Au₈Cu₃ (C2/m), neutral missing Au atom (site 4 of 4), cell size N_atoms = 33 / vdW-DF3-opt1 / electronic density of states near the Fermi level (within about 0.4 eV): 0.303 states/eV per atom
TaNb₂WS₈ (P6̄m2) / r2SCAN+D3(BJ) / electronic density of states near the Fermi level (within about 0.4 eV): 0.508 states/eV per atom
Ca2Pt4NiGe3 (P-4m2), neutral C interstitial, 30-atom cell / optB88-vdW / electronic density of states near the Fermi level (within about 0.4 eV): 0.554 states/eV per atom
B19 TiPd, substitutional Au impurity at the Pd site, 1-in-16 replacement / r2SCAN+SOC / electronic density of states near the Fermi level (within about 0.4 eV): 1.064 states/eV per atom